Simulation summary

According to r²SCAN+rVV10, the band of the symmetric C-H stretch of CH3 bonded to Si (3 modes per cell) at the reacting site after the step SiMe3(NMe2) → SiMe3* + NMe2* on bare Si(100), with buckled dimers (p(2×2)) (1.2 nm² cell) (remark: not checked against measurements; this method's intensities are noisy on Si and Ge, and weak ones by twofold or more; the product may have lower forms) has a surface-normal component of the infrared intensity per cell of 4.1 km/mol.

According to rev-vdW-DF2, the band of the bend of OH bonded to Si (the lower in wavenumber of 2 such; one mode per cell) at the reacting site after the step O-SiHCl2* + H2O → O-SiHCl(OH)* + HCl (earlier: SiHCl3 binds at O-H and loses Cl as HCl) on amorphous SiO2 surface carrying 4.1 × 10¹⁴ OH/cm² (cell area 1.5 nm²) (remark: not checked against measurements; one small patch, and a learned potential made the glass; the product may have lower forms) has a surface-normal component of the infrared intensity per cell of 3.7 km/mol.